Simulation summary

According to r2SCAN meta-GGA, a (110)-oriented surface of B2PAs in I-42d (d_slab = 9.8 Å) has an ionization potential of 5.59 eV.